| Formula | Symmetry | Case | Method | Remark | Result |
|---|---|---|---|---|---|
| AuIn4 | Ccce | (110) surface, 11.1 Å film | DFT (PBEsol) | doubtful | density of electronic states g(E) within roughly 0.2 eV on either side of the Fermi level 0.372 states/eV per atom |
| aluminum vanadium selenide AlVSe$_4$ | P2/m | - | optB86b-vdW | doubtful: it includes the strain energy of another functional's geometry | ΔE$_f$ -0.63 eV/atom |